Task: estimate the hybrid DFT (HSE06) result for a neutral Y-on-Ga antisite (site 1 of 3) in MgY4Ga3 (P4/mmm) (32-atom cell, from the pure elements) (remark: doubtful: it includes the strain energy of another functional's geometry).
Answer: ΔE_f 2.60 eV

Task: estimate the DFT (r2SCAN) result for the (100) surface of Ni2CuIn (I4/mmm) (3.8 Å film).
Answer: computed E_gap 0.00 eV

Task: estimate the hybrid DFT (HSE06) result for a (010) slab of monoclinic B2MoNi (P2_1/m) (film 4.5 angstroms in thickness).
Answer: computed E_gap 0.00 eV

Task: estimate the hybrid DFT (HSE06) result for a neutral Se-on-Te antisite (site 2 of 4) in Cd6ZnSe3Te4 (P1) (28-atom cell).
Answer: computed largest gap near E_F 1.338 eV and computed electronic gap between occupied and empty levels 1.338 eV

Task: estimate the hybrid DFT (HSE06) result for tetragonal Mo5Sb4 (I4/m).
Answer: DOS within ~0.4 eV of E_F 0.424 states/eV per atom

Task: estimate the hybrid DFT (HSE06) result for a neutral Sb interstitial in YScSb2 (P-3m1) (36-atom cell, from the pure elements) (remark: doubtful: it includes the strain energy of another functional's geometry).
Answer: ΔE_f 2.61 eV

Q: What does DFT (r2SCAN) give for Sb_Al in β1-AlCu3 (Fm-3m) (1 out of 8)?
A: The length of lattice vector a is 5.828 Å, the mean dopant–neighbour distance over the 8 closest atoms is 2.602 Å and the change in average atomic volume is 2.394 %.

Task: estimate the hybrid DFT (HSE06) result for Pd_Cu (next to 6 Hf and 3 Zn) in trigonal CuHfZn (P31m) (1 out of 9).
Answer: DOS within ~0.4 eV of E_F 0.462 states/eV per atom

Task: estimate the hybrid DFT (HSE06) result for a (11-20) slab of rhombohedral LaSSeTl (R3m) (film 6.4 angstroms in thickness).
Answer: computed E_gap 2.03 eV

Task: estimate the DFT (r2SCAN) result for a (11-20) slab of trigonal Al2Ga2NP3 (P3m1) (film 5.5 angstroms in thickness).
Answer: E_vac − E_VBM 5.78 eV

Q: What does hybrid DFT (HSE06) give for Vac_Mg^× (site 3 of 3) in monoclinic Mg3S2Se (Cc) (48-atom host supercell, chemical potentials taken from the elemental phases)?
A: The ΔE_f is 6.15 eV.

Task: estimate the hybrid DFT (HSE06) result for O substituting for S in ZrS (P4/nmm) (1 in 16) (remark: doubtful: it includes the strain energy of another functional's geometry).
Answer: substitution energy E_sub -0.64 eV

Task: estimate the DFT-PBEsol result for a (100) slab of tetragonal Ge2LaPdSi (I4mm) (film 4.4 angstroms in thickness).
Answer: WF 4.28 eV

Q: What does DFT (r2SCAN) give for Cu_Pd in hexagonal Al2PdPtZr2 (P-6m2) (1 out of 6) (remark: doubtful: the cells may differ in a second way, such as a distortion that only some of them made, so their differences needn't come from the stated change)?
A: The DOS within ~0.4 eV of E_F is 0.653 states/eV per atom.

Task: estimate the DFT-PBEsol result for double perovskite IrLa2MgO6.
Answer: atomic volume 12.2 Å³/atom

Task: estimate the optPBE-vdW result for Nb substituting for V (next to 8 Pd and 4 V) in V3Pd5 (Cmmm) (1 in 12) (remark: doubtful: it includes the strain energy of another functional's geometry).
Answer: substitution energy E_sub -0.10 eV

Q: What does DFT-PBEsol give for the (100) surface of NbWB (Cmcm) (4.9 Å film)?
A: The DOS within ~0.2 eV of E_F is 0.862 states/eV per atom.

Q: What does SG4 give for a neutral N interstitial in Pd5CuIn2 (Pbam) (32-atom cell, from the pure elements) (remark: doubtful: it includes the strain energy of another functional's geometry)?
A: The ΔE_f is 1.81 eV.

Q: What does DFT-PBEsol give for a (110) slab of rhombohedral GaNiO3 (R-3) (film 8.0 angstroms in thickness) (remark: doubtful: the gap is so narrow that the bands may be crossed or inverted)?
A: The computed E_gap is 0.05 eV.

Task: estimate the r2SCAN-L result for a (001) slab of orthorhombic BeCsF3 (P2_12_12_1) (film 12.9 angstroms in thickness).
Answer: conduction band minimum below the vacuum level 0.36 eV

Task: estimate the DFT-PBEsol result for monoclinic Cu7FeIn2Mg2 (P2_1) (pair arrangement: intermediate).
Answer: DOS within ~0.4 eV of E_F 0.528 states/eV per atom, spin polarization ratio near the Fermi energy -20.92 %, net spin magnetic moment per cell 5.19 μ_B and largest single-site spin moment (m_max) 2.552 μ_B

Q: What does optB88-vdW give for rhombohedral Ge5Si8Sn (R3m)?
A: The DOS within ~0.4 eV of E_F is 0.090 states/eV per atom.

Task: estimate the PBE0-1/3 result for O_i^× in tetragonal Ag2BaF8 (I422) (33-atom supercell).
Answer: computed largest gap near E_F 4.826 eV and computed electronic gap between occupied and empty levels 4.826 eV

Task: estimate the DFT-PBEsol result for monoclinic BaP3 (C2/m).
Answer: atomic volume 23.8 Å³/atom

Q: What does DFT-PBEsol give for Se substituting for Zn in spinel ZnGa2O4 (Fd-3m) (1 in 4)?
A: The computed electronic gap between occupied and empty levels is 0.525 eV.

Task: estimate the hybrid DFT (HSE06) result for a neutral Ni vacancy (next to 8 Co, 2 Cu and 2 Ni) in Co6Ni3Cu (Amm2) (30-atom cell, from the pure elements) (remark: doubtful: it includes the strain energy of another functional's geometry).
Answer: ΔE_f 1.22 eV

Q: What does r2SCAN+D3(BJ) give for a neutral As interstitial in InAl5As6 (C2) (48-atom cell, from the pure elements) (remark: doubtful: it includes the strain energy of another functional's geometry)?
A: The ΔE_f is 3.12 eV.

Task: estimate the DFT (r2SCAN) result for Mn_Ta in γ-Ba4O9Ta2 (P6_3/m) (1 out of 4).
Answer: substitution energy E_sub 5.97 eV

Task: estimate the DFT-PBEsol result for a (010) slab of monoclinic BaCs2S4Sn2 (C2/m) (film 4.1 angstroms in thickness).
Answer: E_vac − E_VBM 4.04 eV

Task: estimate the hybrid DFT (HSE06) result for a (11-20) slab of rhombohedral Br6SnZr (R-3) (film 17.1 angstroms in thickness).
Answer: E_vac − E_VBM 7.21 eV

Task: estimate the hybrid DFT (HSE06) result for a (110) slab of tetragonal CoRh (P4mm) (film 7.4 angstroms in thickness) (remark: doubtful: it includes the strain energy of another functional's geometry).
Answer: specific surface energy 1.89 J/m^2

Q: What does DFT (r2SCAN) give for Mg_Ca in hexagonal CaCu4Ni (P-6m2) (with 16.7% magnesium)?
A: The length of lattice vector a is 4.976 Å, the cell parameter along the c axis is 3.965 Å, the mean dopant–neighbour distance over the 18 closest atoms is 3.032 Å and the change in average atomic volume is -1.171 %.